Task: estimate the r2SCAN result for a sheet of TaS2 (bilayer, 180° twist, S on top of S).
Answer: electronic density of states near the Fermi level (within about 0.2 eV) 0.514 states/eV per atom